Calculated properties

Ba4AsI2Cl [P2/m]
functional: r²SCAN+rVV10
imaginary part of the interband dielectric function at 3 eV: 2.4
imaginary part of the interband dielectric function at 5 eV: 3.0

Mg2HfPd3 [P4/mmm]
functional: DFT (r2SCAN)
imaginary part of the interband dielectric function at 3 eV: 7.3
imaginary part of the interband dielectric function at 5 eV: 8.0

AlIn$_4$Ag$_3$La$_2$ [P$\bar{4}$m2]
functional: DFT (r2SCAN)
imaginary part of the interband dielectric function at 3 eV: 14
imaginary part of the interband dielectric function at 5 eV: 5.4

In$_6$AgSr [P4/mmm]
functional: DFT (r2SCAN)
imaginary part of the interband dielectric function at 0.5 eV: 83
imaginary part of the interband dielectric function at 0.75 eV: 43
imaginary part of the interband dielectric function at 1 eV: 40
imaginary part of the interband dielectric function at 1.25 eV: 31
imaginary part of the interband dielectric function at 1.5 eV: 31
imaginary part of the interband dielectric function at 2 eV: 23

Ag$_2$Pd$_3$Sb$_2$ [R$\bar{3}$m]
functional: DFT (r2SCAN)
imaginary part of the interband dielectric function at 0.5 eV: 30
imaginary part of the interband dielectric function at 0.75 eV: 31
imaginary part of the interband dielectric function at 1 eV: 27
imaginary part of the interband dielectric function at 1.25 eV: 21
imaginary part of the interband dielectric function at 1.5 eV: 24
imaginary part of the interband dielectric function at 2 eV: 17

GaAu$_{11}$Sr [C2/m]
functional: DFT (r2SCAN)
imaginary part of the interband dielectric function at 0.5 eV: 111
imaginary part of the interband dielectric function at 0.75 eV: 69
imaginary part of the interband dielectric function at 1 eV: 42
imaginary part of the interband dielectric function at 1.25 eV: 30
imaginary part of the interband dielectric function at 1.5 eV: 21
imaginary part of the interband dielectric function at 2 eV: 11

La3CuN [Pnma]
functional: DFT (r2SCAN)
imaginary part of the interband dielectric function at 0.5 eV: 56
imaginary part of the interband dielectric function at 0.75 eV: 40
imaginary part of the interband dielectric function at 1 eV: 34
imaginary part of the interband dielectric function at 1.25 eV: 27
imaginary part of the interband dielectric function at 1.5 eV: 21
imaginary part of the interband dielectric function at 2 eV: 14

Zr$_5$Si$_3$B [P6$_3$/mcm]
functional: DFT (r2SCAN)
imaginary part of the interband dielectric function at 0.5 eV: 46
imaginary part of the interband dielectric function at 0.75 eV: 25
imaginary part of the interband dielectric function at 1 eV: 23
imaginary part of the interband dielectric function at 1.25 eV: 19
imaginary part of the interband dielectric function at 1.5 eV: 14
imaginary part of the interband dielectric function at 2 eV: 19

Pt$_2$RhNi [P4/mmm]
functional: DFT (r2SCAN)
imaginary part of the interband dielectric function at 0.5 eV: 102
imaginary part of the interband dielectric function at 0.75 eV: 61
imaginary part of the interband dielectric function at 1 eV: 46
imaginary part of the interband dielectric function at 1.25 eV: 43
imaginary part of the interband dielectric function at 1.5 eV: 35
imaginary part of the interband dielectric function at 2 eV: 26

Sr3In2Ge [Cmcm]
functional: DFT (r2SCAN)
imaginary part of the interband dielectric function at 3 eV: 10
imaginary part of the interband dielectric function at 5 eV: 4.4

In$_2$MgSr$_4$ [R$\bar{3}$m]
functional: DFT (r2SCAN)
imaginary part of the interband dielectric function at 0.5 eV: 46
imaginary part of the interband dielectric function at 0.75 eV: 32
imaginary part of the interband dielectric function at 1 eV: 17
imaginary part of the interband dielectric function at 1.25 eV: 15
imaginary part of the interband dielectric function at 1.5 eV: 21
imaginary part of the interband dielectric function at 2 eV: 14

D023 hafnium trialuminide [I4/mmm]
functional: DFT (r2SCAN)
imaginary part of the interband dielectric function at 0.5 eV: 19
imaginary part of the interband dielectric function at 0.75 eV: 20
imaginary part of the interband dielectric function at 1 eV: 29
imaginary part of the interband dielectric function at 1.25 eV: 30
imaginary part of the interband dielectric function at 1.5 eV: 30
imaginary part of the interband dielectric function at 2 eV: 32